DFT results

NaPt3Si2 in Imma by r²SCAN → magnetic moment per atom 0.0 μB/atom
La4N3F in #65 by r²SCAN → magnetic moment per atom 0.0 μB/atom